First-principles data

cubic HoGaO$_{3}$ in Ia$\bar{3}$, No. 206, (100) face; r²SCAN (remark: may be polar); surface energy: 1.98 J/m2
rhombohedral Rh$_{2}$Ge$_{3}$Te$_{3}$ in R$\bar{3}$, No. 148, (31$\bar{4}$2) face; r²SCAN+rVV10; surface energy: 1.09 J/m2
rhombohedral SiPCl in R3m, No. 160, (11$\bar{2}$0) face; r²SCAN+rVV10; surface energy: 0.79 J/m2
trigonal Sc$_{2}$CI$_{2}$ in P$\bar{3}$m1, No. 164, (01$\bar{1}$3) face; r²SCAN+rVV10; surface energy: 0.28 J/m2
Ti2CoNiSb2 in P-4m2, (112) surface, no spin; r²SCAN; surface energy: 1.42 J/m2
MgAu2Ga in P63/mmc, (10-10) surface; r²SCAN; surface energy: 1.09 J/m2
TiV2Tc2 in I4/mmm, (116) surface; r²SCAN; surface energy: 3.13 J/m2
Ga2(NH2)F5 in C2, (100) surface; r²SCAN; surface energy: 0.69 J/m2
orthorhombic GdIn$_{12}$Al$_{3}$F$_{24}$ in Fmmm, No. 69, (101) face; r²SCAN (remark: perhaps lowered by a distortion); surface energy: 0.01 J/m2
Tl2CuVSe4 in P2/c, (101) surface; r²SCAN+rVV10; surface energy: 0.33 J/m2
orthorhombic WMo in Cmmm, No. 65, (111) face; r²SCAN; surface energy: 3.28 J/m2
HfGe7Se16 in P-4, (101) surface; r²SCAN+rVV10; surface energy: 0.52 J/m2